* TlAsS2 (P21/c): vdW-DF-cx ΔE_f -0.28 eV/atom
* eulytine (Bi4Si3O12): r2SCAN0 unit cell dimension a 10.271 Å [observed: a = 10.3 Å (eulytite, neutron diffraction)]
* C14 CaMg2: DFT (PBE) ΔE_f -0.12 eV/atom [observed: formation enthalpy -40.2 kJ/mol (Laves phase, 298 K, Sn solution calorimetry)]
* h-HoMnO3: optB86b-vdW C33 332 GPa, C44 93.5 GPa, C66 55.3 GPa